First-principles data

When Ga2Pd4HfSc (P-6m2, No. 187) is calculated with DFT-r2SCAN, the first-neighbor distance r(Pd–Ga) is 2.55 Å, the first-neighbor distance r(Hf–Pd) is 2.82 Å and the first-neighbor distance r(Sc–Pd) is 2.85 Å.